DFT results

r2SCAN molecular dynamics gives the recoil ejection of Br from the surface of pristine Al(110) after an uptake of 17.8 Br atoms nm⁻² (kick along the outward normal to the Br atom, which has 1 Br-Al bond to the surface and is outermost, 0.90 nm² cell at 0 K) (remark: not checked against measurements) an estimated asymptotic outward kinetic energy of BrAl for an initial recoil energy of 5.424 eV of 0.56 eV and an estimated asymptotic outward kinetic energy of BrAl for an initial recoil energy of 5.726 eV of 0.61 eV.